Computed values

1. tetragonal AgCdHgBSe₄ in I4̄, No. 82: DFT-PBEsol Debye temperature (elastic) 200.1 K
2. rhombohedral Cd₄ZnS₄Se in R3m, No. 160: DFT-PBEsol Debye temperature (elastic) 227.9 K
3. orthorhombic ordered MgS₀.₂Te₀.₈ in Imm2, No. 44: PET-MAD-S 1.6 (machine-learned potential) Debye temperature (elastic) 212.4 K
4. YLuS2Te in C2: DFT-PBEsol (remark: doubtful: it relaxed to a cell whose proportions differ from the given one's by over 8%) Debye temperature (elastic) 236.9 K
5. monoclinic Ni₃In₄ in C2/m, No. 12: DFT-PBEsol Debye temperature (elastic) 259.6 K
6. rhombohedral V₂ZnN in R3̄m, No. 166: DFT-PBEsol Debye temperature (elastic) 605.1 K
7. orthorhombic SrYCuSTe₂ in Cmcm, No. 63: PET-OMat-S+D3(BJ) (machine-learned potential) Debye temperature (elastic) 270.0 K
8. cubic TiTaFeCo in F4̄3m, No. 216: DFT-PBEsol Debye temperature (elastic) 367.8 K
9. SrO3 in Aea2: SevenNet-0 (machine-learned potential) (remark: doubtful: it relaxed to a cell whose proportions differ from the given one's by over 8%) Debye temperature (elastic) 277.8 K
10. Sc8AgGa2 in C2/m: DFT-PBEsol Debye temperature (elastic) 246.5 K
11. monoclinic MgBeZn₂Te₄ in Pm, No. 6: vdW-DF2 Debye temperature (elastic) 220.2 K
12. monoclinic RuPd₃Ni₂ in P2/m, No. 10: DFT-r2SCAN Debye temperature (elastic) 384.1 K